crystal	space group	method	result
BaIr2Al9	P6/mmm	r²SCAN	unscreened plasma energy of the conduction electrons 3.25 eV; lowest unscreened intraband plasma energy over electric-field directions 2.76 eV; energy of the lowest plasmon mode 13.88 eV; opaque-surface solar absorptance α_sol 47 %; visible light transmittance of a 10 nm film 12 %; width of the hyperbolic region 0.17 eV
Zn3PtBa	Imma	r²SCAN	unscreened plasma energy of the conduction electrons 2.78 eV; lowest unscreened intraband plasma energy over electric-field directions 2.30 eV; energy of the lowest plasmon mode 10.91 eV; opaque-surface solar absorptance α_sol 48 %; visible light transmittance of a 10 nm film 38 %; width of the hyperbolic region 0.00 eV
Pu3CSb	Pm-3m	r²SCAN	unscreened plasma energy of the conduction electrons 1.80 eV; opaque-surface solar absorptance α_sol 56 %; visible light transmittance of a 10 nm film 31 %; mean imaginary part of the interband dielectric function from 800 to 2500 nm 18
In4Ca2SrBa	R-3m	r²SCAN	unscreened plasma energy of the conduction electrons 4.45 eV; energy of the lowest plasmon mode 9.92 eV; −ε1/ε2 at 633 nm 0.75; opaque-surface solar absorptance α_sol 34 %; visible light transmittance of a 10 nm film 35 %; width of the hyperbolic region 0.00 eV
Mg4Y3Ca	P4/mmm	r²SCAN	unscreened plasma energy of the conduction electrons 3.29 eV; lowest unscreened intraband plasma energy over electric-field directions 3.12 eV; energy of the lowest plasmon mode 11.02 eV; −ε1/ε2 at 633 nm 0.22; opaque-surface solar absorptance α_sol 43 %; visible light transmittance of a 10 nm film 34 %
Mg4ZrRh5	P4/mmm	r²SCAN	unscreened plasma energy of the conduction electrons 5.22 eV; lowest unscreened intraband plasma energy over electric-field directions 4.96 eV; energy of the lowest plasmon mode 14.44 eV; −ε1/ε2 at 633 nm 0.25; opaque-surface solar absorptance α_sol 38 %; visible light transmittance of a 10 nm film 32 %
Ca2IrGa2	C2/c	r²SCAN	unscreened plasma energy of the conduction electrons 3.18 eV; lowest unscreened intraband plasma energy over electric-field directions 2.74 eV; energy of the lowest plasmon mode 13.53 eV; −ε1/ε2 at 633 nm 0.43; opaque-surface solar absorptance α_sol 43 %; visible light transmittance of a 10 nm film 41 %
Au2SnP2	Cmcm	r²SCAN	unscreened plasma energy of the conduction electrons 5.15 eV; lowest unscreened intraband plasma energy over electric-field directions 4.97 eV; energy of the lowest plasmon mode 14.43 eV; opaque-surface solar absorptance α_sol 41 %; visible light transmittance of a 10 nm film 29 %; width of the hyperbolic region 0.00 eV
Zr2TiNbN	P4/mmm	r²SCAN	unscreened plasma energy of the conduction electrons 4.38 eV; lowest unscreened intraband plasma energy over electric-field directions 4.25 eV; energy of the lowest plasmon mode 17.92 eV; −ε1/ε2 at 633 nm 0.04; opaque-surface solar absorptance α_sol 40 %; visible light transmittance of a 10 nm film 23 %
Sc2Ba2Sb2S	I4/mmm	r2SCAN+rVV10	unscreened plasma energy of the conduction electrons 2.14 eV; lowest unscreened intraband plasma energy over electric-field directions 1.50 eV; energy of the lowest plasmon mode 11.47 eV; opaque-surface solar absorptance α_sol 64 %; visible light transmittance of a 10 nm film 45 %; width of the hyperbolic region 0.00 eV
ZnPdIrHf	F-43m	r²SCAN	unscreened plasma energy of the conduction electrons 5.68 eV; energy of the lowest plasmon mode 14.46 eV; −ε1/ε2 at 633 nm 0.28; opaque-surface solar absorptance α_sol 40 %; visible light transmittance of a 10 nm film 40 %; mean imaginary part of the interband dielectric function from 800 to 2500 nm 33
RhNiAc4Br2	P2/m	r2SCAN+rVV10	unscreened plasma energy of the conduction electrons 2.71 eV; lowest unscreened intraband plasma energy over electric-field directions 0.85 eV; energy of the lowest plasmon mode 11.26 eV; opaque-surface solar absorptance α_sol 55 %; visible light transmittance of a 10 nm film 51 %; width of the hyperbolic region 0.06 eV
Ag5Cu3	P4mm	r²SCAN	unscreened plasma energy of the conduction electrons 8.52 eV; lowest unscreened intraband plasma energy over electric-field directions 8.05 eV; −ε1/ε2 at 633 nm 5.0; opaque-surface solar absorptance α_sol 15 %; visible light transmittance of a 10 nm film 54 %; width of the hyperbolic region 0.00 eV
Ga2Zn3Sr	C2/m	r²SCAN	unscreened plasma energy of the conduction electrons 4.46 eV; lowest unscreened intraband plasma energy over electric-field directions 3.70 eV; energy of the lowest plasmon mode 12.20 eV; −ε1/ε2 at 633 nm 0.10; opaque-surface solar absorptance α_sol 37 %; visible light transmittance of a 10 nm film 18 %
AlIn3Nb12	Pmmm	r²SCAN	unscreened plasma energy of the conduction electrons 3.20 eV; lowest unscreened intraband plasma energy over electric-field directions 3.11 eV; energy of the lowest plasmon mode 18.80 eV; −ε1/ε2 at 633 nm 0.11; opaque-surface solar absorptance α_sol 37 %; visible light transmittance of a 10 nm film 19 %
Zn2Ti5C3	R-3m	r²SCAN	unscreened plasma energy of the conduction electrons 3.75 eV; lowest unscreened intraband plasma energy over electric-field directions 1.50 eV; energy of the lowest plasmon mode 12.97 eV; opaque-surface solar absorptance α_sol 47 %; visible light transmittance of a 10 nm film 35 %; width of the hyperbolic region 0.00 eV
ZnIr2Hf3	P4/mmm	r²SCAN	unscreened plasma energy of the conduction electrons 4.90 eV; lowest unscreened intraband plasma energy over electric-field directions 3.14 eV; energy of the lowest plasmon mode 16.22 eV; −ε1/ε2 at 633 nm 0.19; opaque-surface solar absorptance α_sol 41 %; visible light transmittance of a 10 nm film 26 %
L21 InMnAu2	-	r²SCAN	unscreened plasma energy of the conduction electrons 7.55 eV; energy of the lowest plasmon mode 11.03 eV; −ε1/ε2 at 633 nm 0.72; opaque-surface solar absorptance α_sol 27 %; visible light transmittance of a 10 nm film 30 %; mean imaginary part of the interband dielectric function from 800 to 2500 nm 23
BaAuGa2	Cmcm	r²SCAN	unscreened plasma energy of the conduction electrons 4.28 eV; lowest unscreened intraband plasma energy over electric-field directions 3.38 eV; energy of the lowest plasmon mode 11.13 eV; −ε1/ε2 at 633 nm 0.12; opaque-surface solar absorptance α_sol 44 %; visible light transmittance of a 10 nm film 30 %
InPt8Sr3	R3m	r²SCAN	unscreened plasma energy of the conduction electrons 3.52 eV; lowest unscreened intraband plasma energy over electric-field directions 3.28 eV; −ε1/ε2 at 633 nm 0.10; opaque-surface solar absorptance α_sol 42 %; visible light transmittance of a 10 nm film 23 %; width of the hyperbolic region 0.00 eV
Ga2Cu2Mg7	C2/m	r²SCAN	unscreened plasma energy of the conduction electrons 5.25 eV; lowest unscreened intraband plasma energy over electric-field directions 4.81 eV; energy of the lowest plasmon mode 12.24 eV; −ε1/ε2 at 633 nm 1.2; opaque-surface solar absorptance α_sol 20 %; visible light transmittance of a 10 nm film 18 %
BaSrAuZn	F-43m	r²SCAN	unscreened plasma energy of the conduction electrons 4.61 eV; energy of the lowest plasmon mode 3.05 eV; transparency window width above the plasmon energy 0.00 eV; −ε1/ε2 at 633 nm 0.61; opaque-surface solar absorptance α_sol 37 %; visible light transmittance of a 10 nm film 49 %
GdOs2Si2	I4/mmm	r²SCAN	unscreened plasma energy of the conduction electrons 4.74 eV; lowest unscreened intraband plasma energy over electric-field directions 4.27 eV; energy of the lowest plasmon mode 20.50 eV; opaque-surface solar absorptance α_sol 49 %; visible light transmittance of a 10 nm film 39 %; width of the hyperbolic region 0.00 eV
Ag2RuSc2	I4/mmm	r²SCAN	unscreened plasma energy of the conduction electrons 4.01 eV; lowest unscreened intraband plasma energy over electric-field directions 3.38 eV; energy of the lowest plasmon mode 10.69 eV; opaque-surface solar absorptance α_sol 44 %; visible light transmittance of a 10 nm film 29 %; width of the hyperbolic region 0.00 eV